First-principles data

r2SCAN run on Na5Li2Hg [Pmma] finished: share of sunlight that a flat surface absorbs = 16 %, plasmonic quality −ε1/ε2 at 555 nm = 2.54, reflectance at 555 nm = 78 %, transmittance of daylight through a film 10 nm thick = 64 %, contrast of the reflectance between polarisations at 555 nm = 6 points, ratio of the second-greatest to the greatest of the three principal plasma energies = 0.93
PBEsol run on CaAu3P2 [P63/mmc] finished: volume = 21.1 Å³ per atom